First-principles data

Q: What does r2SCAN give for BaCu (Pnma, No. 62)?
A: The V/N is 35.2 Å3/atom.